Calculated properties

Task: estimate the HSE06 on r2SCAN geometries result for a Zn atom (bonded to 4 O; 3.01 Å from the defect) at interstitial H (charge -1; as H on metal; nearest metals Zn at 1.6 Å, In at 2.5 Å, Zn at 2.7 Å, Zn at 3.0 Å and In at 3.1 Å) in amorphous InGaZnO4 of low density (4.75 g/cm³) (remark: such values missed their lab check; a learned potential made the glass; usually not the lowest form at this charge; includes a lasting rearrangement of the glass).
Answer: ⁶⁷Zn quadrupole coupling C_Q (eQV_zz/h) 18.2 MHz